crystal & symmetry & system & functional & remark & mean atomic volume [A^3/atom] \\
\hline
monoclinic Ti2ZrPb3O9 & No. 6 & - & PET-MAD-S 1.6 (machine-learned potential) & - & 13.5 \\
tetragonal Ir2NpSi2 & No. 129 & - & r²SCAN & not the ground state & 16.7 \\
TiRuRhAl & F-43m & +1.2% biaxial strain in the (110) plane & r²SCAN & - & 14.1 \\
rhombohedral Mo2Ta2Nb3 & No. 166 & - & PET-OMAD-S (machine-learned potential) & - & 16.9 \\
orthorhombic SnCdO2 & No. 31 & - & rev-vdW-DF2 & - & 15.8 \\
tetragonal Ni2Pt4CoMnFe4 & No. 99 & - & HSE06 & doubtful: the cell isn't fully relaxed & 13.7 \\
cubic TiMg6S8 & No. 225 & - & HSE06 & - & 18.4 \\
monoclinic Ag3Cl5 & No. 12 & - & PET-OMat-S (machine-learned potential) & doubtful: it relaxed to a cell whose proportions differ from the given one's by over 8% & 27.0 \\
monoclinic Ir7CoZn4 & No. 5 & - & MACE-MPA-0 (machine-learned potential) & - & 14.0 \\
monoclinic RuHf2Ge & No. 11 & - & HISS & - & 18.3 \\
trigonal Cu7CdO8 & No. 156 & (0001) in-plane biaxial strain of -0.5% & PBEsol & - & 11.5 \\
monoclinic SnZrPb2O6 & No. 6 & - & r²SCAN & - & 14.3 \\